We ran rev-vdW-DF2 on ordered W0.25Mo0.75Se0.5Te1.5 (space group P3m1) and found that its a is 3.477 Å and its lattice parameter c is 27.59 Å.